Computed values

crystal & symmetry & system & method & remark & result \\
\hline
α-quartz SiO2 & P3121 & -2% biaxial strain in the (0001) plane & GGA-PBEsol & - & energy relative to the unstrained cell 2.913 meV/atom; mean in-plane stress, positive in tension -1.726 GPa \\
rhombohedral CdZn₇Te₈ & R3m, No. 160 & +2% isotropic strain within the (0001) plane & bond-order (force field) & - & energy relative to the unstrained cell 5.681 meV/atom; mean in-plane stress, positive in tension 1.547 GPa \\
VHfCN & R3m & +2% uniaxial strain along [1-100], other dimensions held & PET-OMat-S (machine-learned potential) & - & energy relative to the unstrained cell 5.711 meV/atom; uniaxial stress, positive in tension 8.613 GPa \\
chalcopyrite CuGaSe2 & I-42d & +1.2% biaxial strain in the (001) plane & r²SCAN & - & energy relative to the unstrained cell 1.598 meV/atom; mean in-plane stress, positive in tension 1.016 GPa \\
monoclinic W₂S₃Se & Cm, No. 8 & +2% isotropic strain within the (100) plane & r²SCAN & doubtful: it includes the strain energy of another functional's geometry & energy relative to the unstrained cell 0.010 meV/atom \\
tetragonal CaMgNH & I4₁md, No. 109 & -0.75% isotropic strain within the (100) plane & PBE+D3(BJ) & - & energy relative to the unstrained cell 0.836 meV/atom; mean in-plane stress, positive in tension -1.265 GPa \\
rhombohedral Ga₅PAs₄ & R3m, No. 160 & biaxially strained by +1% in the (0001) plane, cell otherwise fixed & SevenNet-l3i5 (machine-learned potential) & - & energy relative to the unstrained cell 2.147 meV/atom; mean in-plane stress, positive in tension 1.459 GPa \\
tetragonal Fe₈Co₇Ni & P4/mmm, No. 123 & biaxially strained by +1% in the (001) plane, cell otherwise fixed & EAM (force field) & - & energy relative to the unstrained cell 2.625 meV/atom; mean in-plane stress, positive in tension 3.607 GPa \\